wurtzite boron phosphide in P63mc, hexagonal, +1% biaxial strain in the (0001) plane by SCAN -> min. optical phonon freq. at Γ (imag. as negative) 222.0 cm⁻¹
W3Se5S, two-dimensional crystal by WC -> calculated Eg^dir 1.737 eV